| crystal | space group | system | theory | calculated band gap [eV] |
|---|---|---|---|---|
| cubic CsPbCl3 | Pm-3m | (001) in-plane biaxial strain of -1% | GW (G0W0 from LDA) | 3.0 |
| mercury zinc sulfide (Hg3Zn2S5) | I-4m2 | - | HSE06 | 1.3 |
| AuZnGa2 intermetallic | Cmcm | lattice fixed to that of CuZnGa2 | HSE06 | 0.0 |
| Cr2Ir intermetallic | Cmcm | (001) in-plane biaxial strain of +1.5% | r2SCAN | 0.0 |